Within LAK on r2SCAN geometries, a Ga atom (bonded to 4 O; 3.75 Å from the defect) at interstitial H (charge -1; as H on metal; nearest metals Zn at 1.8 Å, In at 1.9 Å, Ga at 2.6 Å, Zn at 2.7 Å and Ga at 3.4 Å) in underdense amorphous InGaZnO4 of density 5.53 g/cm³ (remark: such values missed their lab check; a learned potential made the glass; usually not the lowest form at this charge) is found to have a quadrupole coupling C_Q of ⁷¹Ga of 12.3 MHz.